Simulation summary

Crystal & Symmetry & System & Functional & Result \\
\hline
zinc manganese oxide (Zn$_{7}$Mn$_{2}$O$_{9}$) & No. 157 & double counting: following, kelvin: 600 & PBEsol+DMFT at 600 K & proportion of states on the magnetic ions at the poorer edge of the DMFT band gap, defined as 0 if the gap is absent or set by a broad band 0.0 % \\
Cs$_{3}$V$_{2}$O$_{5}$F$_{4}$ & No. 2 & - & r2SCAN meta-GGA & formation enthalpy -2.7 eV per atom \\